Compound; System; Theory; Remark; Result
bare copper(111); "reaction Hf(MeCp)2Me2 → Hf(MeCp)2Me* + Me* (Hf(MeCp)2Me2 = dimethylbis(methylcyclopentadienyl)hafnium) at a full inhibitor layer of butanethiol (bound by BuSH → C4H9S* + ½ H2; 6.1 per nm²), less one molecule per cell,, 1.48 nm² slab cell, gas phase at 10 Pa"; transition-state theory on optB88-vdW//r2SCAN+rVV10; "not checked against measurements; a higher saddle may lie on the way; a product has no bond to the surface, and might desorb; a surface atom is drawn up, over an unknown barrier; from a constrained structure, not a true saddle; its electronic state is in doubt; the inhibitors move aside, over an unknown barrier; the product can fall back, so it assumes a further step that takes 1 s; with estimated vibrations"; "log10 of the net rate per site in s⁻¹, ignoring competing reactions (150 °C) -29.2; log10 of the net rate per site in s⁻¹, ignoring competing reactions (250 °C) -25.3; log10 of the net rate per site in s⁻¹, ignoring competing reactions (350 °C) -23.5"
amorphous HfO2 with 6.7 OH per nm²; "reaction [C6H4N3]* + Hf(NMe2)4 → NMe2* + [C6H4N3]Hf(NMe2)3* (Hf(NMe2)4 = tetrakis(dimethylamido)hafnium) at a full inhibitor layer of benzotriazole (bound by benzotriazole + OH* → C6H4N3* + H2O; 4.2 per nm²), 1.19 nm² cell, gas at 10 Pa"; transition-state theory on ωB97M-V//r2SCAN+rVV10; "not checked against measurements; a product has no bond to the surface, and might desorb; from a constrained structure, not a true saddle; one patch of a glass that a learned potential made; with estimated vibrations"; "log10 of the net rate per site in s⁻¹, ignoring competing reactions (150 °C) -27.1; log10 of the net rate per site in s⁻¹, ignoring competing reactions (250 °C) -23.4; log10 of the net rate per site in s⁻¹, ignoring competing reactions (350 °C) -20.9"
model Ru native oxide: disordered RuO2 overlayer on Ru(0001), 3.8 OH per nm²; "reaction C3H9OSi* + H2O → C3H10OSi + OH* at a full inhibitor layer of (dimethylamino)trimethylsilane (bound by SiMe3(NMe2) + H* → SiC3H9* + C2H7N; 2.5 per nm²), 1.57 nm² slab cell, gas phase at 10 Pa"; transition-state theory on optB88-vdW//r2SCAN+rVV10; "r2SCAN+rVV10 missed its lab check on layers' densities and losses; a higher saddle may lie on the way; its electronic state is in doubt; one patch of a glass that a learned potential made"; "Arrhenius activation energy of the reaction from the adsorbed state (250 °C) 1.05 eV; log10 of the rate constant of the reaction from the adsorbed state in s⁻¹ (250 °C) 2.7; log10 of the reaction probability per collision (250 °C) -7.8"
bare ruthenium(0001); "reaction Hf(MeCp)2Me2 → C14H19Hf* + H* (by C-H scission; Hf(MeCp)2Me2 = dimethylbis(methylcyclopentadienyl)hafnium), 1.57 nm² slab cell, gas phase at 10 Pa"; transition-state theory on r2SCAN+rVV10; "this method missed its lab check on sticking probabilities; a higher saddle may lie on the way; a lower path may exist; assumes that the H is carried off; the adsorbed molecule has a nearly broken bond; with estimated vibrations"; "log10 of the net rate per site in s⁻¹, ignoring competing reactions (150 °C) 4.1; log10 of the net rate per site in s⁻¹, ignoring competing reactions (250 °C) 4.1; log10 of the net rate per site in s⁻¹, ignoring competing reactions (350 °C) 4.0; log10 of the net rate per site in s⁻¹, ignoring competing reactions (450 °C) 4.0"
Si-H-terminated α-cristobalite SiO2(101) (4.9 groups/nm²); "reaction HfCp(NMe2)3 → Hf(C5H5)(NMe2)2* + NMe2* (opening one of the surface's Si-O bonds; HfCp(NMe2)3 = (cyclopentadienyl)tris(dimethylamido)hafnium), 1.63 nm² slab cell, gas phase at 10 Pa"; transition-state theory on rev-vdW-DF2//r2SCAN+rVV10; "this method missed its lab check on sticking probabilities; a lower path may exist; with estimated vibrations"; log10 of the rate constant of the reaction from the adsorbed state in s⁻¹ (250 °C) -16.9
amorphous Al2O3 surface with an OH density of 7.2 nm⁻²; "reaction O-[C4H11Si]* + MoO2Cl2 → O-MoOCl2(O[C4H11Si])* at a full inhibitor layer of butylsilane (bound by SiH3(nBu) + H* → SiC4H11* + H2; 2.7 per nm²), 1.11 nm² slab cell, gas phase at 10 Pa"; transition-state theory on optB88-vdW//r2SCAN+rVV10; "not checked against measurements; from a constrained structure, not a true saddle; one patch of a glass that a learned potential made; the product can fall back, so it assumes a further step that takes 1 s; the slab has a lower form; with estimated vibrations"; "log10 of the net rate per site in s⁻¹, ignoring competing reactions (250 °C) -3.0; log10 of the net rate per site in s⁻¹, ignoring competing reactions (400 °C) -5.5; log10 of the net rate per site in s⁻¹, ignoring competing reactions (550 °C) -7.1"
amorphous MoO3 with 4.1 OH per nm² (a model of molybdenum's native oxide); "reaction Ru(EtCp)2 → C14H17Ru* + H* (by C-H scission; Ru(EtCp)2 = bis(ethylcyclopentadienyl)ruthenium) at a full inhibitor layer of butylphosphonic acid (bound by BuPO3H2 + OH* → PC4H10O3* + H2O; 3.4 per nm²), less one molecule per cell,, 1.46 nm² cell"; r2SCAN+rVV10; "not checked against measurements; its electronic state is in doubt; may be too low, as electrons probably enter the slab's coarsely sampled conduction band; one patch of a glass that a learned potential made; the reference layer relaxed to a lower form"; reaction energy (from the separated reactants to the adsorbed products) 0.04 eV
bare TiN(100); "reaction [C7H6O]* + Ru(tmm)(CO)3 → [C7H6O]Ru(tmm)(CO)2* + CO (Ru(tmm)(CO)3 = tricarbonyl(trimethylenemethane)ruthenium) at a full inhibitor layer of benzaldehyde (bound by benzaldehyde → benzaldehyde*; 2.2 per nm²), 1.78 nm² cell"; rev-vdW-DF2//r2SCAN+rVV10; "not checked against measurements; a higher saddle may lie on the way; an unconfirmed saddle; its electronic state is in doubt; other bonds change too"; activation barrier (from the adsorbed state) 1.54 eV